Calculated properties

W4Mo3 (I4/mmm) by r²SCAN -> interband imaginary permittivity ε″ at 0.5 eV 27, interband imaginary permittivity ε″ at 0.75 eV 25, interband imaginary permittivity ε″ at 1 eV 21, interband imaginary permittivity ε″ at 1.25 eV 18, interband imaginary permittivity ε″ at 1.5 eV 19, interband imaginary permittivity ε″ at 2 eV 29
Co3MgSc4 (#123) by r²SCAN -> interband imaginary permittivity ε″ at 0.5 eV 33, interband imaginary permittivity ε″ at 0.75 eV 23, interband imaginary permittivity ε″ at 1 eV 29, interband imaginary permittivity ε″ at 1.25 eV 20, interband imaginary permittivity ε″ at 1.5 eV 19, interband imaginary permittivity ε″ at 2 eV 16
Ca3Cu2Ni4 (#12) by r²SCAN -> interband imaginary permittivity ε″ at 3 eV 10, interband imaginary permittivity ε″ at 5 eV 4.3
MoNiPtRh (#119) by r²SCAN -> interband imaginary permittivity ε″ at 0.5 eV 48, interband imaginary permittivity ε″ at 0.75 eV 53, interband imaginary permittivity ε″ at 1 eV 40, interband imaginary permittivity ε″ at 1.25 eV 45, interband imaginary permittivity ε″ at 1.5 eV 48, interband imaginary permittivity ε″ at 2 eV 45
Ge3La2Ni4Sb (#115) by r²SCAN -> interband imaginary permittivity ε″ at 0.5 eV 61, interband imaginary permittivity ε″ at 0.75 eV 33, interband imaginary permittivity ε″ at 1 eV 22, interband imaginary permittivity ε″ at 1.25 eV 20, interband imaginary permittivity ε″ at 1.5 eV 15, interband imaginary permittivity ε″ at 2 eV 14
Pd2AgGe4 (R-3m) by r²SCAN -> interband imaginary permittivity ε″ at 3 eV 10, interband imaginary permittivity ε″ at 5 eV 6.0
Pd3SnSr (#74) by r²SCAN -> interband imaginary permittivity ε″ at 0.5 eV 46, interband imaginary permittivity ε″ at 0.75 eV 34, interband imaginary permittivity ε″ at 1 eV 20, interband imaginary permittivity ε″ at 1.25 eV 17, interband imaginary permittivity ε″ at 1.5 eV 19, interband imaginary permittivity ε″ at 2 eV 15
HfZr5C4 (C2/m) by r²SCAN -> interband imaginary permittivity ε″ at 3 eV 12, interband imaginary permittivity ε″ at 5 eV 8.1
InMgY6 (#123) by r²SCAN -> interband imaginary permittivity ε″ at 3 eV 8.1, interband imaginary permittivity ε″ at 5 eV 6.2
Ga2Rh (#63) by r²SCAN -> interband imaginary permittivity ε″ at 3 eV 17, interband imaginary permittivity ε″ at 5 eV 10
AgMnZn2 (#123) by r²SCAN -> interband imaginary permittivity ε″ at 3 eV 8.7, interband imaginary permittivity ε″ at 5 eV 6.0
MgNiRh2 (#123) by r²SCAN -> interband imaginary permittivity ε″ at 3 eV 11, interband imaginary permittivity ε″ at 5 eV 4.5
MgPt4Sb3Sr2 (#115) by r²SCAN -> interband imaginary permittivity ε″ at 3 eV 8.4, interband imaginary permittivity ε″ at 5 eV 6.3
La2Au4Ga3Bi (P-4m2) by r²SCAN -> interband imaginary permittivity ε″ at 3 eV 11, interband imaginary permittivity ε″ at 5 eV 7.4
BaGa6Pt (#123) by r²SCAN -> interband imaginary permittivity ε″ at 3 eV 16, interband imaginary permittivity ε″ at 5 eV 6.5
Ag3BaLa2 (#123) by r²SCAN -> interband imaginary permittivity ε″ at 0.5 eV 52, interband imaginary permittivity ε″ at 0.75 eV 31, interband imaginary permittivity ε″ at 1 eV 20, interband imaginary permittivity ε″ at 1.25 eV 12, interband imaginary permittivity ε″ at 1.5 eV 10, interband imaginary permittivity ε″ at 2 eV 12
Al2CaCu (#63) by r²SCAN -> interband imaginary permittivity ε″ at 3 eV 15, interband imaginary permittivity ε″ at 5 eV 4.8
AgAu5Zn6 (#71) by r²SCAN -> interband imaginary permittivity ε″ at 0.5 eV 68, interband imaginary permittivity ε″ at 0.75 eV 26, interband imaginary permittivity ε″ at 1 eV 11, interband imaginary permittivity ε″ at 1.25 eV 6.1, interband imaginary permittivity ε″ at 1.5 eV 4.5, interband imaginary permittivity ε″ at 2 eV 10
AuO6Pd3 (#65) by r²SCAN -> interband imaginary permittivity ε″ at 3 eV 13, interband imaginary permittivity ε″ at 5 eV 5.2
BaGa2MgRh (#123) by r²SCAN -> interband imaginary permittivity ε″ at 3 eV 18, interband imaginary permittivity ε″ at 5 eV 5.4
Mg4Zn3In (P4/mmm) by r²SCAN -> interband imaginary permittivity ε″ at 0.5 eV 99, interband imaginary permittivity ε″ at 0.75 eV 83, interband imaginary permittivity ε″ at 1 eV 42, interband imaginary permittivity ε″ at 1.25 eV 19, interband imaginary permittivity ε″ at 1.5 eV 12, interband imaginary permittivity ε″ at 2 eV 9.3
Mn2Ni9Zr (#123) by r²SCAN -> interband imaginary permittivity ε″ at 3 eV 21, interband imaginary permittivity ε″ at 5 eV 7.4
ScRu2RhC (P4/mmm) by r²SCAN -> interband imaginary permittivity ε″ at 0.5 eV 23, interband imaginary permittivity ε″ at 0.75 eV 20, interband imaginary permittivity ε″ at 1 eV 17, interband imaginary permittivity ε″ at 1.25 eV 16, interband imaginary permittivity ε″ at 1.5 eV 18, interband imaginary permittivity ε″ at 2 eV 20
Cu4PdZr (#216) by r²SCAN -> interband imaginary permittivity ε″ at 0.5 eV 103, interband imaginary permittivity ε″ at 0.75 eV 61, interband imaginary permittivity ε″ at 1 eV 43, interband imaginary permittivity ε″ at 1.25 eV 19, interband imaginary permittivity ε″ at 1.5 eV 10, interband imaginary permittivity ε″ at 2 eV 26
MgS4Sc8 (#87) by r²SCAN -> interband imaginary permittivity ε″ at 0.5 eV 48, interband imaginary permittivity ε″ at 0.75 eV 46, interband imaginary permittivity ε″ at 1 eV 33, interband imaginary permittivity ε″ at 1.25 eV 17, interband imaginary permittivity ε″ at 1.5 eV 14, interband imaginary permittivity ε″ at 2 eV 12
AlSe2Y3 (#71) by r2SCAN+rVV10 -> interband imaginary permittivity ε″ at 3 eV 8.1, interband imaginary permittivity ε″ at 5 eV 5.8
ZrTi3Sb2As2 (P3m1) by r²SCAN -> interband imaginary permittivity ε″ at 0.5 eV 52, interband imaginary permittivity ε″ at 0.75 eV 40, interband imaginary permittivity ε″ at 1 eV 33, interband imaginary permittivity ε″ at 1.25 eV 25, interband imaginary permittivity ε″ at 1.5 eV 21, interband imaginary permittivity ε″ at 2 eV 18
Pd2AgB (R3m) by r²SCAN -> interband imaginary permittivity ε″ at 0.5 eV 28, interband imaginary permittivity ε″ at 0.75 eV 10, interband imaginary permittivity ε″ at 1 eV 6.9, interband imaginary permittivity ε″ at 1.25 eV 8.7, interband imaginary permittivity ε″ at 1.5 eV 17, interband imaginary permittivity ε″ at 2 eV 21
Bi2Ca3Pd4 (#12) by r²SCAN -> interband imaginary permittivity ε″ at 3 eV 9.4, interband imaginary permittivity ε″ at 5 eV 6.3
Au2Sr2Y (#127) by r²SCAN -> interband imaginary permittivity ε″ at 0.5 eV 51, interband imaginary permittivity ε″ at 0.75 eV 44, interband imaginary permittivity ε″ at 1 eV 39, interband imaginary permittivity ε″ at 1.25 eV 30, interband imaginary permittivity ε″ at 1.5 eV 25, interband imaginary permittivity ε″ at 2 eV 11
BaCu4S4 (#87) by r²SCAN -> interband imaginary permittivity ε″ at 3 eV 1.8, interband imaginary permittivity ε″ at 5 eV 5.7
Se3Ta (#11) by r2SCAN+rVV10 -> interband imaginary permittivity ε″ at 0.5 eV 10, interband imaginary permittivity ε″ at 0.75 eV 4.6, interband imaginary permittivity ε″ at 1 eV 6.6, interband imaginary permittivity ε″ at 1.25 eV 5.6, interband imaginary permittivity ε″ at 1.5 eV 7.3, interband imaginary permittivity ε″ at 2 eV 5.3